With PBEsol + Boltzmann transport with a constant mean free path, we obtain for Au2InGa2 [P63/mmc] (r2SCAN structure) (remark: not checked against measurements) a transverse orbital magnetoresistance Δρ/ρ at Bλ = 100 T nm (averaged over three axes) of 2.0 %, a transverse orbital magnetoresistance Δρ/ρ at Bλ = 1000 T nm (averaged over three axes) of 44 %, an ordinary (orbital) longitudinal magnetoresistance averaged over three axes at a field–mean-free-path product of 100 T nm of 0.71 % and an ordinary (orbital) longitudinal magnetoresistance averaged over three axes at a field–mean-free-path product of 1000 T nm of 12 %.
With HSE06, we obtain for a nearest-neighbor Al_Si–C_i pair in c-Si (charge 0, spin 1/2, about C2v symmetry, nucleus: Si with 1 C at 1.82 Å and 3 Si at 2.33 to 2.46 Å, 1.82 Å from the atom with the most spin, mean of 2 alike) (remark: the isotropic part lacks core polarization) an isotropic hyperfine interaction with the ²⁹Si nucleus of 32.5 MHz and an anisotropic HF interaction constant b for ²⁹Si (defined by A∥ = a + 2b) of -0.53 MHz.
Calculations on an O atom (neighbours Zn at 1.93 Å (which has 4 O), Ga at 1.95 Å (4 O), Zn at 2.11 Å (5 O), In at 2.22 Å (6 O); 3.79 Å from the defect) at interstitial H (charge -1; as H on metal; nearest metals Ga at 1.9 Å, In at 1.9 Å, Ga at 3.2 Å, Ga at 3.2 Å and Ga at 3.4 Å) in InGaZnO4 in the amorphous phase with HSE06 on r²SCAN geometries (remark: such values missed their lab check; a learned potential made the glass; usually not the lowest form at this charge; includes a lasting rearrangement of the glass) yield a ¹⁷O quadrupolar coupling constant C_Q of 1.96 MHz and an EFG asymmetry parameter η of 0.66.
With r2SCAN, we obtain for Mg/Sn co-substituted wurtzite AlN with cation-site fractions of 12.5% Mg and 12.5% Sn (0 GPa, one Al36Mg6Sn6N48 quasirandom supercell, spatially uniform +P to −P switching through P6_3/mmc) (remark: the same calculation in r2SCAN+rVV10 missed its lab check; real films switch at far lower fields) an Ec,int from the path's maximum slope, forward direction of 27.4 MV/cm and an Ec (intrinsic, max. path slope, backward) of 26.8 MV/cm.
Calculations on SiBr2CH3* dissociation to CH3* + SiBr2* on Si-terminated MoSi2(112) (tetragonal phase) with optB88-vdW//rev-vdW-DF2 (remark: the same calculation in rev-vdW-DF2 missed its lab check) yield a barrier height from the adsorbed reactant to the transition state of 1.78 eV.
With HSE06 (relaxed in HSE06), we obtain for O-vacancy defect in an a-In-Zn-O film composition of In:Zn = 1:2 (atomic) (model 1 (156 atoms/cell), Fermi level at EC, reservoir ½O2) (remark: a learned potential made the glass; not checked against measurements) a formation energy of the most favorable site in the +2 charge state of 1.70 eV and a formation energy of the most favorable site in the 0 charge state of 2.63 eV.
Calculations on the aqueous cleavage of the Sn-O bond of Sn(OH)3-OSn(OH)3 (a cluster model of SnO2) by OH⁻ (4 further explicit waters, etchant at 1 mol/L, hydrolysis) with r²SCAN-D4/SMD//B3LYP-D4 (remark: this method missed its lab check; the metal has fewer neighbors than in many solids, so may react far more easily than its film; the metal may hold too few waters; ωB97M-V's barriers on metals are below measured ones; forms with a further bridge, which can be much lower, were left out) yield an activation free energy at 25 °C (largest rise from the reactants or any earlier minimum) of 40.5 kJ/mol and a log10 of the Eyring rate constant per bond (s⁻¹) at 25 °C and 1 M etchant of 5.7.
With r²SCAN-D4//ωB97X-D3(BJ), we obtain for the gas-phase dissociative ionization e⁻ + Ta(NtBu)F2 → TaF2 + NtBu⁺ (rearranged) + 2 e⁻ (remark: not checked against measurements; a ground state's spin is unsure) a reaction threshold energy from thermochemistry at 0 K of 11.78 eV.
Calculations on the reaction Ru(EtCp)(dmpd)(g) + 14 HCOOH(g) → Ru(s) + 28 CO(g) + 24 H2(g) (dmpd: 2,4-dimethylpentadienyl) with rev-vdW-DF2 (remark: this method missed its lab check, putting depositions too far uphill) yield a ΔEel for the reaction of 35.37 eV, a ΔG_rxn (200 °C, each gas at 1 bar) of 4.66 eV, a ΔG_rxn (300 °C, each gas at 1 bar) of -0.44 eV and a ΔG_rxn (400 °C, each gas at 1 bar) of -5.58 eV.
With r²SCAN with HSE06 band edges, we obtain for O_F in rhombohedral AlF3 (under the most favourable growth conditions for the dopant, Δμ_O = -1.1 eV and Δμ_F = -2.96 eV relative to the elemental phases) (remark: not checked against measurements) an E_f(q = +1, EF = E_VBM) of 0.03 eV, an E_f(q = 0, EF = E_VBM) of 1.93 eV, an E_f(q = -1, EF = E_VBM) of 7.16 eV and a defect formation energy at mid-gap of 1.90 eV.
Calculations on the reaction CH3O* → CH3* + O* on Cu(111) with rev-vdW-DF2 (remark: this method missed its lab check) yield a barrier height from the adsorbed reactant to the transition state of 1.79 eV.
Calculations on the loss of one F atom from adsorbed SiHF to the Ir(211) surface, leaving SiH* and F* with r²SCAN+rVV10//rev-vdW-DF2 (remark: the same calculation in rev-vdW-DF2 missed its lab check) yield a barrier height from the adsorbed reactant to the transition state of 1.00 eV.
With r2SCAN, we obtain for an O atom (neighbours Zn at 1.97 Å (which has 4 O), In at 2.15 Å (4 O), In at 2.16 Å (5 O), In at 2.44 Å (6 O); 2.57 Å from the defect) at interstitial H (charge 0; as H on metal; nearest metals Zn at 1.8 Å, Zn at 1.9 Å, In at 2.0 Å, Zn at 2.4 Å and Ga at 3.2 Å) in amorphous In-Ga-Zn oxide (In:Ga:Zn = 2:1:1) (remark: a learned potential made the glass; this form is never the stable one in HSE06) a s-like net spin within the atom's PAW radius of 0.003 electrons and an atomic p spin population (PAW sphere) of 0.078 electrons.
With rev-vdW-DF2//r²SCAN+rVV10, we obtain for the reaction OH* + Hthd → thd* + H2O (Hthd = 2,2,6,6-tetramethyl-3,5-heptanedione (enol)) on methylated amorphous SiO2 (a model of SiOCH), with 2.8 Si-CH3 and 1.4 OH per nm² (1.45 nm² cell) (remark: r2SCAN+rVV10 missed its lab check on barriers; a higher saddle may lie on the way; one patch of a glass that a learned potential made; the slab may have a lower form) a surface reaction barrier starting from the adsorbed state of 1.93 eV and an apparent activation energy relative to the separated reactants of 0.93 eV.
Calculations on the gas-phase reaction As(NH2)3 → As(NH2)2 + NH2 with PBE0-D3(BJ) yield a r(As-N), leaving ligand, reactant geometry of 1.856 Å, a summed Wiberg-Mayer bond order to the departing ligand of 0.90, a relaxed force constant (1/compliance constant) of the scissile bond of 304 N/m, a Bader fragment charge of the leaving ligand before dissociation of -0.48 e and a vertical bond dissociation energy, electronic energy only of 329 kJ/mol.
With LAK + Boltzmann transport, we obtain for NiAl (CsCl-type) (210) plane, Al-terminated, no roughness or adsorbates (1×1 surface unit cell) (remark: the same calculation in r2SCAN missed its lab check on pure metals) a non-specularity 1 − p of electron scattering (0 if specular) of 0.825, a Δρ·d per surface, thick-film limit, averaged over current directions of 10.78 μΩ cm nm, a resistivity size-effect coefficient per surface, Δρ × t, thick-film limit, transport along [001] of 7.76 μΩ cm nm, a resistivity size-effect coefficient per surface, Δρ × t, thick-film limit, transport along [1-20] of 13.82 μΩ cm nm, an unrelaxed 1 − p, with p the Fuchs specularity parameter (0 for specular reflection) of 0.824 and a Δρ·d per surface, thick-film limit, p = 0 of 13.07 μΩ cm nm.